Calculations on LaMnF5 (C2/c, No. 15) with r2SCAN+U yield a 44 component of the elastic stiffness tensor in Voigt notation of 26.3 GPa, a 55 component of the elastic stiffness tensor in Voigt notation of 49.4 GPa, a 66 component of the elastic stiffness tensor in Voigt notation of 12.5 GPa, a 15 component of the elastic stiffness tensor in Voigt notation of 52.3 GPa, a 25 component of the elastic stiffness tensor in Voigt notation of -17.2 GPa and a 35 component of the elastic stiffness tensor in Voigt notation of -17.0 GPa.